DFT results

With r2SCAN+U, we obtain for GaAlV4O8 in I-4m2, #119 a maximum local magnetic moment of 1.82 Bohr magnetons, a spontaneous magnetization of 0.00 T and an energy advantage of parallel spin alignment over the best alternative arrangement of -182 meV per magnetic atom.

Calculations on Fe2AlSn in P4/nmm, #129 with r2SCAN yield an atomic volume of 16.4 Å^3/atom.

With r2SCAN, we obtain for NaAg2F6 in C2/c, #15 a calculated density of 4.62 g/cm^3, an E_hull (compound itself excluded from the hull) of 65 meV atom⁻¹ and a cohesive energy of the solid of 2.98 eV atom⁻¹.

With r2SCAN+rVV10, we obtain for NbMoMn4AlSn in P4/mmm, #123 a ΔE_f of -0.13 eV atom⁻¹.

Calculations on ZnCo3Sb4O14 in P63, #173 with r2SCAN+U yield a calculated density of 5.61 g/cm^3 and an E_hull (compound itself excluded from the hull) of 113 meV atom⁻¹.

With HSE06, we obtain for K6PbMgSc4S12 in P-1, #2 a theoretical E_gap of 1.38 eV.

With r2SCAN, we obtain for Ag2IrWO6 in P2/m, #10 (remark: the magnetic order is undecided) a net magnetization of 0.03 Bohr magnetons per atom.

With r2SCAN, we obtain for TaF in Pm-3m a net magnetization of 0.00 Bohr magnetons per atom.

With r2SCAN+rVV10, we obtain for K18BiP5 in Cm, #8 an atomic volume of 35.7 Å^3/atom.

Calculations on BaGa2TiO6 in R-3m, #166 with r2SCAN yield a calculated density of 5.87 g/cm^3, an E_hull (compound itself excluded from the hull) of 38 meV atom⁻¹ and a cohesive energy of the solid of 5.65 eV atom⁻¹.

Calculations on BaLaGe3 in I-42d, #122 with r2SCAN yield a net magnetization of 0.00 Bohr magnetons per atom.

Calculations on Cd3Cr9TeS15 in Pm, #6 with HSE06 yield a theoretical E_gap of 1.26 eV.

Calculations on Al2MoTe4 in R-3 with r2SCAN+rVV10 yield a net magnetization of 0.00 Bohr magnetons per atom.

With r2SCANh, we obtain for NaAgZr2N2S2 in Pm, #6 a ΔE_f of -1.52 eV atom⁻¹.

With r2SCAN, we obtain for Zr4CN3 in Pm-3m, #221 a calculated density of 7.07 g/cm^3, a cohesive energy of the solid of 7.33 eV atom⁻¹ and a DOS(E_F) of 0.292 per eV per atom.

With r2SCAN, we obtain for TiMnSn4(10-11) in P6222, #180 a specific surface energy of 0.81 J/m2.

Calculations on NbAl2C3 in R3m with r2SCAN+rVV10 yield an atomic volume of 11.3 Å^3/atom.

With r2SCAN, we obtain for Sr2TiGeO6 in I41/amd, #141 an atomic volume of 11.5 Å^3/atom.

Calculations on RbNdTa2O6 in Cm, #8 with r2SCAN (remark: 4f moments left out) yield a maximum local magnetic moment of 0.10 Bohr magnetons, a spontaneous magnetization of 0.01 T and a magnitude of the spin polarization at the Fermi level of 23 %.

Calculations on ZrCo2Ag in P3, #143 with r2SCAN yield a calculated density of 8.83 g/cm^3, an E_hull (compound itself excluded from the hull) of 80 meV atom⁻¹, a cohesive energy of the solid of 4.61 eV atom⁻¹ and a DOS(E_F) of 0.65 per eV per atom.

With r2SCAN, we obtain for TmSc3O6 in C2, #5 (remark: 4f levels left out) a theoretical E_gap of 4.59 eV.

Calculations on NaCr3Se5 in Cmcm with a test of r2SCAN's magnetic order (no splitting calculated) yield an average altermagnetic spin splitting (HSE06) of 0.000 eV.

With r2SCAN+DMFT at 600 K with a fixed double counting, paramagnetic, we obtain for Mg2NiRh5B2 in P4/mbm, #127 (double counting: fixed, bands: r2scan, kelvin: 600) a PM-state E_gap (DMFT) of 0.0 eV, a largest long-lived local moment along one axis in paramagnetic DMFT of 0.47 Bohr magnetons and a maximum instantaneous local moment along a single axis (DMFT) of 1.15 Bohr magnetons.

Calculations on TiSnF6 in R-3, #148 with r2SCAN+U yield a ΔE_f of -3.15 eV atom⁻¹.